Calculated properties

[r2SCAN meta-GGA] MgAl6O10 (magnesium aluminum oxide) in Cm, no. 8, sodium interstitial (Na_i): volume that one added Na atom takes up = 13.4 Å³, change of the cell's net moment with one Na atom added = 0.00 μB
[HSE06 hybrid DFT] TiBi7Sb24S48 in Cm, no. 8: calculated band gap = 1.4 eV
[HSE06 hybrid DFT] Al2Cu2SeS3 in C2, no. 5: formation energy = -0.9 eV per atom
[r2SCAN meta-GGA] HfMoAl intermetallic in Cmcm, no. 63: density = 9.51 g/cm³, energy above competing phases = 7 meV/atom, cohesive energy = 5.55 eV/atom, states at Fermi level = 0.61 per eV per atom
[r2SCAN meta-GGA] HfZrIr intermetallic in Pnma, no. 62, (001) facet: adsorption energy of F by r2SCAN = -2.983 eV
[r2SCAN+rVV10] AlSrSiN3 in P21, no. 4: flatness of the equilibrium shape = 1.525, share of the equilibrium shape on its main form of face = 27 %, mean surface energy of the equilibrium shape = 1.93 J/m²
[r2SCAN meta-GGA] Ca2Ti3O8 (calcium titanium oxide) in C2/m, no. 12: energy of the cheapest swap of two unlike atoms = 2.45 eV
[r2SCAN meta-GGA] Nb2VC2 (niobium vanadium carbide) in C2/m, no. 12, (201) facet: surface energy = 2.4 J/m²